Computed values

| crystal | space group | system | theory | remark | result |
|---|---|---|---|---|---|
| elementary step SiCl<sub>3</sub>F* → SiCl<sub>3</sub>* + F* on the Ni-terminated (100) surface of δ-Ni<sub>2</sub>Si (axes b < a < c) | - | - | r2SCAN+rVV10//rev-vdW-DF2 | not checked against measurements | reaction energy (each species adsorbed separately) -0.18 eV |
| gas-phase reaction Si(CH3)3(OH) → Si(CH3)2(OH) + CH3 | - | - | CCSD(T)//PBE0-D3(BJ) | not checked against measurements | reaction enthalpy at 298 K 388.7 kJ/mol |
| a free-standing (110) film of 8 cation layers cut from polar orthorhombic (Pca21) Hf0.5Zr0.5O2 | - | polar axis c, Hf and Zr in alternate planes, 1×2 cell, bare | r2SCAN+rVV10 | not checked against measurements | effective coordination number in cation layer 1 (counted from the surface, mean of both faces) 5.3; effective coordination number in cation layer 2 (counted from the surface, mean of both faces) 6.6; effective coordination number in cation layer 3 (counted from the surface, mean of both faces) 6.9; effective coordination number in cation layer 4 (counted from the surface, mean of both faces) 6.8 |
| one N atom replacing one O atom in amorphous In-Ga-Zn oxide (In:Ga:Zn atomic ratio 1:2:1) | - | at an O site originally bonded to Zn at 1.87 Å, Zn at 1.91 Å, In at 1.99 Å | HSE06 | a learned potential made the glass; not checked against measurements, and a related check on crystals missed; one site in one model | reaction energy of filling the O vacancy (negative if favourable) (from ½N2, charge 0 when empty and -1 when filled, Fermi level at the conduction band minimum) 0.43 eV; reaction energy of filling the O vacancy (negative if favourable) (from ½N2, charge +2 when empty and -1 when filled, Fermi level at the conduction band minimum) -0.71 eV |
| B2H6 adsorbed on dried amorphous SiO2, with strained, exposed Si and 1.4 free OH per nm² | - | coverage 0.69 per nm², intact | RPBE-D3//r2SCAN+rVV10 | the same calculation in r2SCAN+rVV10 missed its lab check; one small patch, and a learned potential made the glass; the surface is metastable, as it has a lower form | adsorption energy (negative if bound) -0.40 eV |
| alpha-Al2O3 | R-3c | Ga on Al's site next to N on O's site, charge -1, atom: N with 3 Al at 1.82 to 1.90 Å and 1 Ga at 1.83 Å, part of the defect | HSE06 ΔSCF on r2SCAN geometries | such values missed their lab check | core-level N 1s binding-energy shift (relative to N on O's site at charge -1) 0.37 eV |
| single H atom trapped in an O vacancy in low-density amorphous InGaZnO<sub>4</sub> (4.75 g cm⁻³) | - | mean over sites | HISS | a learned potential made the glass; not checked against measurements; leaves out levels buried in the valence band, so may be too shallow; some of its traps are shallow in r2SCAN, and may ionise in a larger cell | filled Kohn-Sham defect level relative to the conduction band minimum (charge -1) -1.14 eV |
| Al(CH<sub>3</sub>)<sub>2</sub>I(ads) on Mo(111) | - | - | rev-vdW-DF2 | some starts fell apart, so it may be short-lived | shortest bond from adsorbate Al to surface Mo 2.67 Å; shortest bond from adsorbate C to surface Mo 2.28 Å; shortest bond from adsorbate I to surface Mo 2.75 Å; Al-C bond length within the adsorbate 2.19 Å; Al-I bond length within the adsorbate 3.00 Å |